ScPb$_2$TaO$_6$ in Pmm2, +1% equibiaxial strain in (001) by PBEsol -> longest center-to-vertex distance in the Sc coordination polyhedron 2.159 Å, ε$_{zz}$ (z normal to the (001) plane) -1.094 %
In$_2$GaSbAs$_4$ in I$\bar{4}$ by PBEsol -> near-Fermi-level density of states (DOS, window half-width ≈ 0.2 eV) 0.281 states/eV per atom
HfS$_2$, ultrathin sheet by HSE06 -> computed band gap 2.1 eV
AlTaC$_2$ in P4/mmm by MACE-MPA-0 (machine-learned potential) (remark: without LO-TO splitting) -> maximum zone-center phonon frequency (no LO-TO splitting) 462 cm-1
AgAlSi$_2$N$_4$ in I$\bar{4}$ by PBE+D2 -> hole effective mass (harmonic mean over directions) 1.055 mₑ
NbW$_2$MoSe$_8$ in Pmm2, -1.5% equibiaxial strain in (010) by r2SCAN+D3(BJ) -> longest center-to-vertex distance in the W coordination polyhedron 2.535 Å, ε$_{zz}$ (z normal to the (010) plane) 0.606 %
Si$_3$N$_4$ in Fd$\bar{3}$m, lattice parameters set to Ge$_3$N$_4$ values by PBEsol -> static dielectric constant κ 18; vs lab value: unstrained Si3N4 (phase not stated): static permittivity = 7.6 (commercial sintered ceramic (IRBAS))
Ca$_2$OsH$_6$ in Fm$\bar{3}$m by PBE -> volume per atom 11 Å^3/atom